A (100)-oriented surface of orthorhombic Au₂In (Cmc2₁) (8.8 Å thin film) was studied in vdW-DF-cx (remark: doubtful: it includes the strain energy of another functional's geometry), where its γ_surf equals 1.0 J/m^2. Within DFT (PBEsol), the (10-10) surface of Mg3Y3PdCu2 (P-62m) (12.8 Å film) is found to have an electronic density of states near the Fermi level (within about 0.2 eV) of 0.925 states/eV per atom.